crystal	case	theory	remark	energy of mixing from MoSe2 and MoS2 as such sheets [meV/atom]
Mo3Se2S4	two-dimensional structure	Stillinger-Weber (force field)	doubtful: the cell and its end members may not have kept one structure	9.305